Simulation summary

At the r²SCAN+rVV10 level, Si4O5(BO3)2 (P1) shows a bulk modulus of 32 GPa. According to DFT (PBEsol), B5 Ge1 Si1 (#5) has a net magnetic moment of 0.0 μB/atom.